scalar-relativistic CCSD(T) run on an isolated pair of neutral Re and Pb atoms, lowest electronic state found, relative to the separate atoms (remark: not checked against measurements; lacks spin-orbit coupling, which matters here) finished: interatomic potential energy U(r) at r = 2.2 Å = 0.044 eV, interatomic potential energy U(r) at r = 2.4 Å = -1.288 eV
binary-encounter-Bethe (BEB) theory on Hartree-Fock orbitals with an ωB97M-V threshold run on gaseous AlMe3(OMe2), name: (dimethyl ether)trimethylaluminium (remark: not checked against measurements) finished: peak value of the total electron ionisation cross-section Q_ion = 19.7 Å², energy of the electron-impact ionisation cross-section maximum = 72 eV
harmonic transition-state theory on r2SCAN+rVV10//rev-vdW-DF2 run on loss of one H atom from adsorbed CH3CH(CH3)NCHC to the surface, forming CH3C(CH3)NCHC* and H*, on Si-terminated NiSi2(111) (remark: the same calculation in rev-vdW-DF2 missed its lab check on barriers) finished: lg(k_fwd/s⁻¹) at 200 °C = 0.1, lg(k_fwd/s⁻¹) at 300 °C = 2.3, lg(k_fwd/s⁻¹) at 400 °C = 3.8, log10 of the reverse reaction rate per site in s⁻¹ at unit coverages and 300 °C = 7.5
ωB97M-V//ωB97X-D3(BJ) run on reaction of Rh(CH2CHCH2)3 with N2H4 to form Rh(CH2CHCH2)2(NH2NH) and CH3CHCH2 in the gas phase (remark: this method missed its lab check on activation energies) finished: singlet TS enthalpy relative to isolated reactants (T = 298 K) = 69.0 kJ/mol
r2SCAN meta-GGA run on amorphous Ga-Zn oxide (Ga:Zn = 1:5), Ga atom (neighbours O at 1.82, 1.84 and 1.84 Å; nearest metal Zn at 2.88 Å; 1.71 Å from the defect) with the most spin in its sphere at an O vacancy (charge +1; the missing O was bonded to 1 Ga and 3 Zn; nearest metals Ga at 1.7 Å, Zn at 1.9 Å, Zn at 2.2 Å, Zn at 2.7 Å and Zn at 3.3 Å) (remark: not checked against measurements; a learned potential made the glass; the structure isn't a minimum in HSE06; this method's Ga and In couplings were 30 to 70% too small in two measured radicals; the isotropic part lacks core polarization; this form is never the stable one in HSE06) finished: isotropic ⁶⁹Ga hyperfine interaction A_iso = 454 MHz, principal value of A(⁶⁹Ga) with the smallest magnitude = 406 MHz, intermediate-magnitude principal value of the ⁶⁹Ga hyperfine tensor = 411 MHz, ⁶⁹Ga hyperfine coupling Azz (largest-magnitude principal value) = 544 MHz
detailed balance with unit sticking on r2SCAN+rVV10//rev-vdW-DF2 run on CH2NCCH* on Ru(10-11) (remark: the same calculation in rev-vdW-DF2 missed its lab check on binding energies) finished: desorption rate constant at 200 °C, log10(k/s⁻¹) = -33.7, desorption rate constant at 300 °C, log10(k/s⁻¹) = -24.5, desorption rate constant at 400 °C, log10(k/s⁻¹) = -18.0
HSE06 on r2SCAN geometries run on amorphous In-Ga-Zn-O (In:Ga:Zn = 1:1:4), O atom (bonded to 1 In and 3 Zn; 3.09 Å from the defect) at an O vacancy holding one H (charge +1; as H on metal; the missing O was bonded to 4 Zn; nearest metals Zn at 2.0 Å, Zn at 2.0 Å, Zn at 2.0 Å, Zn at 3.0 Å and Zn at 3.4 Å) (remark: such values missed their lab check; a learned potential made the glass) finished: ¹⁷O QCC (C_Q) = 3.01 MHz
DFT-LDA run on tetragonal (P42/nmc) ZrO2 with Sn on 6.25% of the cation sites, stress-free, one quasi-random Zr30Sn2O64 cell (remark: not checked against measurements) finished: pseudocubic lattice parameter, shortest axis = 5.033 Å, intermediate pseudocubic lattice parameter = 5.036 Å, longest pseudocubic lattice parameter = 5.122 Å